According to SCAN, NiCu2Ag2 (space group Cm) (remark: doubtful: it includes the strain energy of another functional's geometry) has an alloy formation enthalpy from the I4/m parent compounds NiCu₄ and NiAg₄ of 81.58 meV per atom.